The reaction O-ZnMe* + H2O → O-Zn(OH)* + CH4 (co-reactant's ligand exchange; following O-H* + ZnMe2 → O-ZnMe* + CH4; the grafted Zn is bonded to two O of the surface) on InGaZnO4 (amorphous, OH coverage 6.9 nm⁻²) (periodic cell with a 1.16 nm² cross section) was studied in transition-state theory on RPBE//r2SCAN+rVV10 (remark: r2SCAN+rVV10 missed its lab check on barriers; a lower path may exist; one patch of a glass that a learned potential made; the barrier may be largely the molecule's release from another site), where its log10 of the rate of crossing the barrier in s⁻¹ (from the gas at 1 Torr, per free site, 100 °C) equals -17.7, its log10 of the rate of crossing the barrier in s⁻¹ (from the gas at 1 Torr, per free site, 200 °C) equals -13.7, its log10 of the rate of crossing the barrier in s⁻¹ (from the gas at 1 Torr, per free site, 300 °C) equals -11.1 and its log10 of the rate of crossing the barrier in s⁻¹ (from the gas at 1 Torr, per free site, 400 °C) equals -9.3.
One Xe atom in non-crystalline TiSi2O6 (at one cell's bottleneck, in a ring of 4 Ti, 4 Si and 8 O atoms, centred 1.75 Å from the nearest atom of the undisturbed glass, closest contact Xe to O 2.91 Å) was studied in transition-state theory on r2SCAN+rVV10 (remark: not checked against measurements; a learned potential made the glass; bonds of the glass change; uncertain by an order of magnitude or more; a real film may be far more permeable), where its log10 of the permeability in mol/(m s Pa) (that cell's, dilute gas, 25 °C) equals -60.7, its log10 of the permeability in mol/(m s Pa) (that cell's, dilute gas, 200 °C) equals -43.6, its log10 of the permeability in mol/(m s Pa) (that cell's, dilute gas, 400 °C) equals -35.0 and its log10 of the permeability in mol/(m s Pa) (that cell's, dilute gas, 900 °C) equals -26.2.
the addition channel of the gas-phase OsO4 + CH3OH reaction leading to OsO3(CH3O)(OH) was studied in ωB97X-D3(BJ), where its activation entropy at 298 K and 1 bar (from separated reactants, singlet path) equals -149.7 J/(mol K) and its zero-point contribution to the activation enthalpy (from separated reactants, singlet path) equals -4.1 kJ/mol.
A Ga atom (bonded to 6 O; 3.90 Å from the defect) at interstitial H (charge -1; as H on metal; nearest metals Ga at 1.5 Å, Ga at 2.6 Å, Ga at 2.6 Å, Ga at 2.7 Å and Ga at 3.4 Å) in amorphous Ga2O3 (a-Ga2O3) was studied in r2SCAN meta-GGA (remark: such values missed their lab check; a learned potential made the glass; usually not the lowest form at this charge), where its quadrupole coupling C_Q of ⁷¹Ga equals 9.1 MHz and its field-gradient asymmetry η equals 0.74.